Calculated properties

- the reaction CH3CH(CH3)OH* → CH3C(CH3)OH* + H* on Rh(111) precovered with 1.9 acac per nm², 1.57 nm² cell, acac: acetylacetonate: r2SCAN+rVV10//rev-vdW-DF2 (remark: the same calculation in rev-vdW-DF2 missed its lab check on clean surfaces' barriers; the barrier may be too high, as the path starts above the reactants' lowest state; the slab's lower magnetic state isn't used) forward activation barrier from the adsorbed reactant 1.17 eV
- the reaction Si3H8* → SiH3SiH2SiH2* + H* on Si-terminated NbSi2(10-12) precovered with 3.9 N(CH3)2 per nm², 1.53 nm² cell: r2SCAN+rVV10//rev-vdW-DF2 (remark: the same calculation in rev-vdW-DF2 missed its lab check on clean surfaces' barriers; an adsorbed state may be short-lived; it may split as it lands; the surface itself rearranges; the layer rearranges into a higher form than its reference, and a lower one may exist; the top lies below the separated reactants or products) forward activation barrier from the adsorbed reactant -0.07 eV
- reaction Al(CH3CH(CH2)CH3)(Me-amd)* → Al(Me-amd)* + CH3CH(CH2)CH3* on Al-terminated NiAl(100), Me-amd: N,N'-dimethylacetamidinate: r2SCAN+rVV10//rev-vdW-DF2 (remark: the same calculation in rev-vdW-DF2 missed its lab check) forward activation barrier from the adsorbed reactant 1.77 eV
- the reaction Si3H8* → SiH3SiH2* + SiH3* on Co/Si-terminated CoSi(100) precovered with 0.6 iPr-dad per nm², 1.56 nm² cell, iPr-dad: 1,4-diisopropyl-1,4-diazabutadiene: r2SCAN+rVV10//rev-vdW-DF2 (remark: the same calculation in rev-vdW-DF2 missed its lab check on clean surfaces' barriers; an adsorbate has partly split; an adsorbed state may be short-lived; it may split as it lands; the slab's lower magnetic state isn't used) forward activation barrier from the adsorbed reactant 0.46 eV
- reaction MoH2(Cp)* → MoH2* + (Cp)* on Mo/Si-terminated tetragonal MoSi2(110): r2SCAN+rVV10//rev-vdW-DF2 (remark: the same calculation in rev-vdW-DF2 missed its lab check) forward activation barrier from the adsorbed reactant 2.13 eV
- dissociation of adsorbed CH₃CH₂OH into CH₂CH₂OH* and H* on Ru(0001) bearing 1.3 1,5-cyclooctadiene per nm², 1.59 nm² cell, cod: 1,5-cyclooctadiene: rev-vdW-DF2 (remark: this method missed its lab check on clean surfaces' barriers) forward activation barrier from the adsorbed reactant 0.66 eV, reverse activation barrier from the separately adsorbed products 0.82 eV
- reaction Mo(C6H6)* → Mo(cyclo[CCHCHCHCHCH])* + H* on Mo(321): RPBE//rev-vdW-DF2 (remark: an adsorbate's ring lies on the surface, and has nearly left its metal; the barrier may be too low, as DFT didn't follow the whole path) forward activation barrier from the adsorbed reactant 0.81 eV
- dissociation of adsorbed SiCl₂N(CH₃)₂ into adsorbed SiClN(CH₃)₂ and Cl on Ni/Si-terminated NiSi(010) (b < a < c setting): r2SCAN+rVV10//rev-vdW-DF2 (remark: the same calculation in rev-vdW-DF2 missed its lab check; the barrier may be too low, as DFT didn't follow the whole path) forward activation barrier from the adsorbed reactant 0.26 eV
- the reaction Hf(N(CH3)2)4(NH2)* → Hf(N(CH3)2)4(NH)* + H* on Hf/N-terminated HfN(100): rev-vdW-DF2 (remark: this method missed its lab check) forward activation barrier from the adsorbed reactant 1.20 eV
- the reaction WO2Cl2* → WO2Cl* + Cl* on Si-terminated tetragonal WSi2(112) precovered with 4.0 N(CH3)2 per nm², 1.24 nm² cell: rev-vdW-DF2 (remark: this method missed its lab check on clean surfaces' barriers; the surface itself rearranges; the layer rearranges into a higher form than its reference, and a lower one may exist; the saddle has no imaginary mode on a rigid slab) forward activation barrier from the adsorbed reactant 0.80 eV
- reaction AlH(CH3)2* → Al(CH3)2* + H* on Al-terminated θ-CuAl2(001) precovered with 1.1 iPr-amd per nm², 1.83 nm² cell, iPr-amd: N,N'-diisopropylacetamidinate: RPBE//rev-vdW-DF2 forward activation barrier from the adsorbed reactant 0.41 eV, reverse activation barrier from the separately adsorbed products 0.15 eV, energy of the activated complex relative to the reactant in the gas phase -0.14 eV
- elementary step SiH₂I₂* → SiHI₂* + H* on CoSi₂(111) (Si termination) with CO pre-adsorbed at 3.6 per nm², supercell area of 1.12 nm²: RPBE//rev-vdW-DF2 (remark: the reactant is unbound in this method, so this means little) forward activation barrier from the adsorbed reactant 0.71 eV
- *Al(CH₃)₃F → *Al(CH₃)₃ + *F on the Al/Ru-terminated RuAl(110) facet: optB88-vdW//rev-vdW-DF2 (remark: the same calculation in rev-vdW-DF2 missed its lab check; a bond is so stretched that an adsorbate may be little more than its pieces; only an estimate, as no saddle converged) forward activation barrier from the adsorbed reactant 0.23 eV
- reaction Ir(CH2CHCHCH2)(Cp)* → Ir(Cp)* + CH2CHCHCH2* on Ir(211) precovered with 7.7 CO per nm², supercell area of 1.82 nm²: optB88-vdW//rev-vdW-DF2 (remark: the same calculation in rev-vdW-DF2 missed its lab check on clean surfaces' barriers; the saddle has no imaginary mode on a rigid slab) forward activation barrier from the adsorbed reactant 0.29 eV, energy of the activated complex relative to the reactant in the gas phase -2.66 eV, transition-state energy relative to that on the clean surface, both referenced to the gas phase 1.46 eV
- elementary step Ta(CH₃)₃Cl₂* → Ta(CH₂)(CH₃)₂Cl₂* + H* on Al₃Ta(110) (Al termination) with CH₃ pre-adsorbed at 7.2 per nm², supercell area of 1.4 nm²: rev-vdW-DF2 (remark: this method missed its lab check on clean surfaces' barriers; the layer has a lower arrangement that the search missed; a lower path may have been missed) forward activation barrier from the adsorbed reactant 1.74 eV, energy of the activated complex relative to the reactant in the gas phase 1.38 eV
- reaction Pt(Cp)* → Pt(cyclo[CCHCHCHCH])* + H* on Pt(111): r2SCAN+rVV10//rev-vdW-DF2 (remark: the same calculation in rev-vdW-DF2 missed its lab check; the barrier may be too low, as DFT didn't follow the whole path) forward activation barrier from the adsorbed reactant 0.48 eV
- cleavage of Al(C₂H₅)₃Cl* into Al(C₂H₅)₃* + Cl* on a D0₂₃ ZrAl₃(110) slab terminated by Al: r2SCAN+rVV10//rev-vdW-DF2 (remark: the same calculation in rev-vdW-DF2 missed its lab check; only an estimate, as no saddle converged; further bonds break past the saddle) forward activation barrier from the adsorbed reactant 0.40 eV
- SiH₂Cl₂* scission to SiH₂Cl* + Cl* on Si-terminated PtSi (011) (axis convention b < a < c) precovered by 5.1 F nm⁻², supercell area of 1.58 nm²: r2SCAN+rVV10//rev-vdW-DF2 (remark: the same calculation in rev-vdW-DF2 missed its lab check on clean surfaces' barriers) forward activation barrier from the adsorbed reactant 1.80 eV, energy of the activated complex relative to the reactant in the gas phase 1.38 eV
- reaction AlH(Me-amd)* → AlH* + Me-amd* on Al-terminated Ni2Al3(10-11), Me-amd: N,N'-dimethylacetamidinate: r2SCAN+rVV10//rev-vdW-DF2 (remark: the same calculation in rev-vdW-DF2 missed its lab check) forward activation barrier from the adsorbed reactant 0.80 eV
- reaction Sc(Me-amd)Cp2* → ScCp2* + Me-amd* on Al/Sc-terminated Al3Sc(111) precovered with 6.9 H per nm², 2.03 nm² cell, Me-amd: N,N'-dimethylacetamidinate: RPBE//rev-vdW-DF2 (remark: the search may have missed a lower arrangement of the layer; only an estimate, as no saddle converged; further bonds break past the saddle; the reactant is unbound in this method, so this means little) forward activation barrier from the adsorbed reactant 1.92 eV
- reaction Ta(N(CH₃)₂)4(NH₃)* = Ta(N(CH₃)₂)3(NH₃)* + N(CH₃)₂* on the ε-TaN(101̄1) surface terminated by N: r2SCAN+rVV10//rev-vdW-DF2 (remark: the same calculation in rev-vdW-DF2 missed its lab check) forward activation barrier from the adsorbed reactant 0.41 eV
- CH₃Br(ads) → CH₃(ads) + Br(ads) on HfSi(210) (Si termination, b < c < a setting): rev-vdW-DF2 (remark: this method missed its lab check) forward activation barrier from the adsorbed reactant 0.62 eV, energy of the activated complex relative to the reactant in the gas phase -0.25 eV